Calculated properties

Formula; Space group; Case; Functional; Remark; Result
trigonal Zr2CS2; P-3m1, No. 164; -; DFT-r2SCAN; -; formation energy from the elements -1.38 eV atom⁻¹
TbP5O14; P21/c; -; DFT-HSE06; 4f levels left out; theoretical band-gap energy 7.53 eV
Nb3Fe3Al2; C2/c; -; DFT-r2SCAN; -; "density 7.10 g cm⁻³; E_hull (compound itself excluded from the hull) 35 meV per atom; E_coh 5.28 eV atom⁻¹; density of states at the Fermi energy 0.80 per eV per atom"
triclinic Ge7Si25; P1, No. 1; neutral silicon vacancy, Si-rich; DFT-r2SCAN; -; E_form 3.35 eV